{"compound": "Hf4ZnSn", "space_group": "No. 123", "system": "(1,1) superlattice", "method": "GGA-PBEsol", "volume [Å3/atom]": 20.3}
{"compound": "Hg4SrBi2", "space_group": "No. 166", "method": "PET-OMAD-S (machine-learned potential)", "volume [Å3/atom]": 28.7}
{"compound": "Fe3Ni", "space_group": "No. 12", "method": "GGA-PBEsol", "calculated band gap E_g [eV]": 0.00}
{"compound": "MnFe2Si", "space_group": "No. 123", "method": "GGA-PBEsol", "average DOS within approximately ±0.4 eV of the Fermi level [states/eV per atom]": 0.929, "spin polarization near the Fermi level [%]": -22.79, "maximum site-projected spin moment [μ_B]": 2.132, "magnetocrystalline anisotropy energy E_MCA (positive favors an easy axis) [meV/atom]": -0.092, "K_u [MJ/m³]": -1.346, "orbital magnetic moment μ_L of the most magnetic species [μ_B]": 0.017}
{"compound": "MgHgCd2Se4", "space_group": "I-4", "system": "1 + 1 superlattice", "method": "optB88-vdW", "calculated band gap E_g [eV]": 0.54}
{"compound": "Hf3Zr3MnInBi", "space_group": "No. 174", "system": "(1,1) superlattice", "method": "MACE-MPA-0 (machine-learned potential)", "remark": "doubtful: it relaxed to a cell whose proportions differ from the given one's by over 8%", "Voigt–Reuss–Hill shear modulus [GPa]": 44.25, "VRH Young's modulus [GPa]": 115.9, "elastic stiffness c11 [GPa]": 156.4, "elastic stiffness c12 [GPa]": 76.64, "elastic stiffness c13 [GPa]": 80.55, "elastic stiffness c33 [GPa]": 127.5}
{"compound": "SnGeO4", "space_group": "No. 65", "method": "RPA@r2SCAN", "enthalpy of formation [eV per atom]": -1.85}
{"compound": "Ni2Al3", "space_group": "I4/mmm", "method": "LAK", "remark": "doubtful: it includes the strain energy of another functional's geometry", "enthalpy of formation [eV per atom]": -0.49, "experiment": "Ni2Al3 (P-3m1): formation enthalpy -67.5 kcal/mol, or -0.585 eV/atom (298 K)"}
{"compound": "NiAs-type magnesium telluride", "method": "WC", "calculated band gap E_g [eV]": 0.88, "experiment": "MgTe (zincblende, F-43m): band gap 3.4 eV (direct, low temperature)"}
{"compound": "Rb4ZnCdPbSn", "space_group": "No. 8", "method": "optB88-vdW", "remark": "doubtful: it includes the strain energy of another functional's geometry", "enthalpy of formation [eV per atom]": -0.27}
{"compound": "TaWS4", "space_group": "R3m", "system": "2 + 2 superlattice", "method": "DFT-LDA", "enthalpy of formation [eV per atom]": -1.29}
{"compound": "cubic CaTiO3", "space_group": "Pm-3m", "method": "revTPSS", "strong-absorption edge at α = 10 × 10⁴ cm⁻¹ [eV]": 2.818, "optical reflectance for 589 nm light [%]": 21.46, "real refractive index (589 nm)": 2.726, "optical extinction coefficient at a wavelength of 589 nm": 0.000, "real refractive index (193 nm)": 2.092, "optical extinction coefficient at a wavelength of 193 nm": 1.155, "experiment": "CaTiO3 (perovskite, Pnma): refractive index 2.34 (natural mineral)"}